With LDA on r2SCAN+rVV10 geometries, we obtain for a substrate-free HfO2 film 6 cation layers thick, cut parallel to the (010) plane of the antipolar Pbca crystal (orientation referred to a 10.0 Å × 5.2 Å × 5.0 Å cell, in-plane strain εxx = εyy = +3%, uncovered faces) (remark: not checked against measurements) an E_surf (mean of both faces, relative to the equally strained crystal) of 1.69 J m⁻², an energy relative to the unstrained bulk monoclinic (P21/c) phase of 615.1 meV per cation, an energy of the equally strained parent crystal relative to the unstrained bulk monoclinic (P21/c) phase of 145.6 meV per cation and an abs. face-to-face vacuum-level offset of 0.00 eV. With PBEsol on r2SCAN+rVV10 geometries, we obtain for an unsupported 6-cation-layer (011) slab cleaved from ferroelectric o-ZrO2 (Pca21) (polar axis: c, cell area: 38 Å², adsorbed H2O: 3 per face, H⁺ moved from positive to negative face: 1) (remark: not checked against measurements) an E_surf (mean of both faces, relative to the crystal and free H2O at 0 K) of -0.19 J m⁻², an energy measured from the monoclinic (P21/c) bulk and a reservoir of free H2O at 0 K of -21.3 meV per cation and a parent bulk phase energy with the monoclinic (P21/c) bulk set to zero of 52.3 meV per cation. With r2SCAN+rVV10, we obtain for an unsupported 4-cation-layer (110) slab cleaved from ferroelectric o-Hf0.5Zr0.5O2 (Pca21) (polar axis: c, ordering: alternate Hf and Zr planes, adsorbates: none) (remark: not checked against measurements) an E_surf (mean of both faces) of 1.88 J m⁻², an excess energy over the monoclinic bulk crystal (space group P21/c) of 1118.0 meV per cation, a parent bulk phase energy with the monoclinic (P21/c) bulk set to zero of 39.3 meV per cation and an abs. face-to-face vacuum-level offset of 0.00 eV.